DFT results

Compound	Space group	System	Method	Remark	Density of electronic states g(E) within roughly 0.4 eV on either side of the Fermi level [states/eV per atom]
TaSiC2	P3m1	-	DFT-PBE	-	0.330
Ni2PAs	P3m1	neutral P vacancy, 36-atom cell	DFT (LDA)	-	0.489
MgAgSb (magnesium silver antimonide)	F-43m	germanium on the antimony site, 1 out of 8	LDA (VWN)	-	0.167
Ta2MoWSe8	Imm2	Sb substituting for Se (site 2 of 4), 6.25% Sb	PBE+D3(BJ)	-	0.350
AlGaSr	P-6m2	neutral native aluminum interstitial, 24 atoms/cell	PBEsol+D3(BJ)	-	0.488
Zr3CN2	P-3m1	Ta substituting for Zr (next to 6 N), 8.33% Ta	DFT-PBE	-	0.306
TaMoSe4	P-6m2	P substituting for Se (next to 3 Ta), 1 in 16	PBE+D3(BJ)	-	0.373
Pt2SSe2Te	P3m1	chlorine on the sulfur site, 1 out of 4	r²SCAN+rVV10	-	0.286
ordered ZrS1.5Se0.5	P3m1	neutral selenium antisite on the sulfur site (site 2 of 3), 24 atoms/cell	DFT (LDA)	-	0.261
ordered Zr0.5Ti0.5B2	Immm	-	DFT-r2SCAN	-	0.114
CHfN3Ti3	P4/mmm	fluorine on the nitrogen site (next to 6 Ti), 1 out of 12	DFT (LDA)	-	0.372
MoNbSi6W	Fmm2	neutral vacant silicon site (next to 1 Mo, 3 Nb, 5 Si and 1 W), 27 atoms/cell	rSCAN	doubtful: the average over energy may be far from the value at the Fermi level itself, and can even change the other way	0.353
Au5CuSn6	P-3m1	neutral Sn vacancy (site 3 of 3), 36-atom cell	DFT-r2SCAN	-	0.342
Ir3Ge7-type molybdenum antimonide	-	-	DFT-PBE	doubtful	0.719
CuBiOTe	P4/nmm	-	DFT-PBE	-	0.121
C3Ta2Zr	P2/m	neutral vacant tantalum site (site 1 of 3), 24 atoms/cell	DFT-PBEsol	-	0.238
geversite (platinum diantimonide)	-	(111) surface, d_slab = 3.7 Å	DFT-r2SCAN	doubtful: the cells may differ in a second way, such as a distortion that only some of them made, so their differences needn't come from the stated change	0.295
cubic Laves phase Co2Ti	-	scandium on the titanium site, 12.5% Sc substitution	DFT (LDA)	-	1.309
Ag3Cu4Ni	Cm	-	r²SCAN+rVV10	-	0.415
Cu5S4Te2Zn	P3m1	-	DFT (LDA)	-	0.405
rocksalt tantalum carbide	-	neutral native carbon interstitial, 32 atoms/cell	DFT-PBE	-	0.298
Sc3BIn	R-3m	Ga substituting for B, 1 in 7	DFT-r2SCAN	doubtful: the average over energy may be far from the value at the Fermi level itself, and can even change the other way	0.696
pyrite-type silicon diarsenide	Pa-3	neutral interstitial carbon atom, 24 atoms/cell	DFT-PBE	-	0.240
MoSSe3Ta	P3m1	neutral selenium antisite on the sulfur site, 24 atoms/cell	DFT-PBEsol	-	0.359